compound & system & method & remark & result \\
\hline
gaseous FeH & name: iron monohydride & B2GP-PLYP-D3(BJ)//ωB97X-D3(BJ) & this method's mean absolute error is over its lab check's limit; spin-contaminated & adiabatic electron affinity 0.86 eV \\
gaseous MoCl2(NCMe) & name: (acetonitrile)dichloromolybdenum & CCSD(T)//ωB97X-D3(BJ) & not checked against measurements; a ground state's spin is unsure; the ion may have a lower form & adiabatic electron affinity 1.76 eV \\
gaseous Ti(OMe)2(OSiMe3) & name: dimethoxo(trimethylsiloxo)titanium & ωB97M-V//ωB97X-D3(BJ) & not checked against measurements & adiabatic electron affinity 0.31 eV \\
gaseous Mo(NH3) & name: amminemolybdenum & PBE0-D3(BJ)//ωB97X-D3(BJ) & not checked against measurements; a ground state's spin is unsure & adiabatic electron affinity (the anion is in loosely held pieces) 0.34 eV \\
gaseous Cr(CO)3(CNMe) & name: tricarbonyl(methyl isocyanide)chromium & ωB97M-V//ωB97X-D3(BJ) & not checked against measurements & adiabatic electron affinity 1.10 eV \\
gaseous Nb(SH)3 & name: tris(sulfanyl)niobium & PBE0-D3(BJ)//ωB97X-D3(BJ) & not checked against measurements; the neutral has a lower form; this method's vertical and adiabatic electronic energies are in an impossible order, so at least one is poor & adiabatic electron affinity (the anion is rearranged) 3.02 eV \\
gaseous Ti(SiMe3)(OMe)2 & name: dimethoxo(trimethylsilyl)titanium & ωB97M-V//ωB97X-D3(BJ) & not checked against measurements & adiabatic electron affinity 0.75 eV \\
gaseous W(PH3) & name: (phosphine)tungsten & PBE0-D3(BJ)//ωB97X-D3(BJ) & not checked against measurements; a ground state's spin is unsure; the neutral has a lower form; this method's vertical and adiabatic electronic energies are in an impossible order, so at least one is poor & adiabatic electron affinity (the anion is rearranged) 2.17 eV \\
gaseous HfH2 & name: hafnium dihydride & PBE0-D3(BJ)//ωB97X-D3(BJ) & - & adiabatic electron affinity 0.59 eV \\
gaseous FeH(CO)3 & name: tricarbonylhydridoiron & CCSD(T)//ωB97X-D3(BJ) & not checked against measurements; a ground state's spin is unsure; spin-contaminated & adiabatic electron affinity 1.74 eV; anion vertical detachment energy 2.85 eV \\
gaseous Cr(CO)4(OH2) & name: aquatetracarbonylchromium & ωB97M-V//ωB97X-D3(BJ) & not checked against measurements & adiabatic electron affinity 0.99 eV; anion vertical detachment energy 1.60 eV \\
gaseous BH2(AsH3) & name: (arsine)dihydridoboron & r2SCAN-D4//ωB97X-D3(BJ) & not checked against measurements; the neutral has a lower form; this method's vertical and adiabatic electronic energies are in an impossible order, so at least one is poor & adiabatic electron affinity (the anion is rearranged) 3.29 eV \\